We ran rev-vdW-DF2 on the elementary step CH₃N(CH)CH₂CN(CH₂)CH₃* + * → CH₃N(CH)CH₂CN(CH)CH₃* + H* on Co(0001) (remark: the program warned about an electronic state) and found that its length of the breaking C-H bond in the transition state is 1.62 Å, its absolute value of the transition-state imaginary frequency, frozen slab is 820 cm-1, its q_Bader(ads) at the TS is -1.02 e and its ΔZPE‡ (forward) is -0.10 eV.
When SiClOH adsorbed on CsCl-type RuSi(110) with Ru/Si termination is calculated with rev-vdW-DF2, the shortest adsorbate-to-substrate Si–Ru bond distance is 2.43 Å, the shortest adsorbate-surface Si-Si bond length is 2.91 Å, the intra-adsorbate O–H bond length is 0.97 Å, the intra-adsorbate O–Si bond length is 1.66 Å and the intra-adsorbate Si–Cl bond length is 2.11 Å.
We ran rev-vdW-DF2 on the decomposition of *RhCl(PF₃) to *RhCl and *PF₃ on CN-modified Rh(111) (CN coverage 2.0 nm⁻²) (surface cell area 1.01 nm²) (remark: this method puts whole depositions too far uphill) and found that its surface reaction energy ΔE, each adsorbate in its own cell is -0.41 eV.
When one Hf atom on free-standing pristine monolayer 1H-MoTe2 is calculated with rev-vdW-DF2 on r2SCAN+rVV10 geometries (remark: not checked against measurements; the top is a crossing of two electronic states; assumes that the spin changes freely), the out-of-plane migration barrier through the layer, starting at the deepest site is 3.92 eV.
We ran r2SCAN on HSE06 geometries on Mg on Si's site next to interstitial F in α-quartz SiO2 (P3221) (charge -2, spin 1/2, about C1 symmetry, nucleus: F with 1 Si at 1.77 Å and 1 Mg at 2.09 Å, part of the defect, 2.09 Å from the atom with the most spin) (remark: in a test radical the isotropic part was over 25% off the all-electron value) and found that its ¹⁹F isotropic hfc constant is 227 MHz and its b(¹⁹F) in A∥ = a + 2b is 244 MHz.
When gaseous TeO2F (name: fluorodioxotellurium) is calculated with binary-encounter-Bethe (BEB) theory on Hartree-Fock orbitals with an ωB97M-V threshold (remark: not checked against measurements), the total electron-impact ionization cross section Q_ion(12 eV) is 0.0338 Å², the total electron-impact ionization cross section Q_ion(15 eV) is 0.363 Å², the total electron-impact ionization cross section Q_ion(20 eV) is 1.47 Å², the total electron-impact ionization cross section Q_ion(30 eV) is 3.66 Å², the total electron-impact ionization cross section Q_ion(50 eV) is 5.87 Å² and the total electron-impact ionization cross section Q_ion(70 eV) is 6.69 Å².
We ran r2SCAN on a Ga atom (bonded to 5 O; to 4 O without the defect; 2.67 Å from the defect) at interstitial H (charge -1; as a hydroxyl; nearest metals Zn at 2.4 Å, Zn at 2.4 Å, Zn at 2.6 Å, Ga at 2.7 Å and Ga at 2.8 Å) in amorphous In-Ga-Zn oxide (In:Ga:Zn = 1:3:6) (remark: not checked against measurements; a learned potential made the glass; metals trap two of the electrons, and in HSE06 such forms are almost never as stable as charge +1; includes a lasting rearrangement of the glass; without the cell's charged background, about 0.2 eV higher per unit of positive charge; with the core hole its sign may differ) and found that its initial-state gallium 1s core-electron binding energy minus its mean value in the film without defects is -0.13 eV and its initial-state ΔBE(Ga 1s) vs. the same atom without the defect is -0.08 eV.
We ran ωB97M-V without VV10//ωB97X-D3(BJ) on gaseous SiMe2(NHSiMe3) (name: dimethyl(trimethylsilylamido)silicon) (remark: not checked against measurements) and found that its α_iso (static, electronic) is 19.3 Å³.
We ran HSE06 on O substitutional at the Se site of freestanding single-layer 2H-MoSe₂ (remark: not checked against measurements) and found that its formation energy of the neutral defect relative to gas-phase O₂ and solid Se is -1.15 eV.
When BMe3 adsorbed on bare anatase TiO2(101) (coverage 0.86 × 10¹⁴ cm⁻², molecular state) is calculated with r2SCAN+rVV10, the q_ads (Bader, net) is 0.02 e and the vacuum energy level shift on adsorption is -0.26 eV.
We ran ωB97M(2)//PBE0-D3(BJ) on the gas-phase reaction PMe2(NH2) → PMe2 + NH2 (remark: not checked against measurements) and found that its DH_298 (bond dissociation enthalpy) is 346.5 kJ mol⁻¹.
We ran r2SCAN on interstitial F in wurtzite GaN (P63mc) (net spin 0 μB at charge +1 and 1 μB at charge 0) (remark: one charge is never the lowest (negative U)) and found that its total mass-weighted distortion ΔQ (+1/0) is 4.89 amu^½ Å and its largest single-atom relaxation between charge states +1 and 0 is 0.81 Å.